First-principles data

crystal  space group  functional  formation energy [eV/atom]
Be₂Zn₂STe₃  Pmm2  GGA-PBEsol  -0.45